Simulation summary

r²SCAN+rVV10 predicts that RuO4 adsorbed on a full inhibitor layer of 1-octanethiol (bound by OctSH → C8H17S* + ½ H2; 6.1 per nm²), less one molecule per cell, on clean (111) facet of Cu (1.48 nm² cell) has a shortest oxygen–copper distance, from the molecule to the surface of 1.91 angstrom, a precursor Ru height above the top non-hydrogen atom of the undisturbed layer of -9.1 angstrom and a net QTAIM (Bader) charge of the adsorbed species of -1.52 e.